According to DFT-LDA, HfNb2Mo3 [Cmmm] has a density of states within about 0.2 eV of the Fermi energy of 1.010 states/eV per atom. According to GGA-PBEsol, AsNbO4 [I41/a] has an electron effective mass of 0.70 mₑ.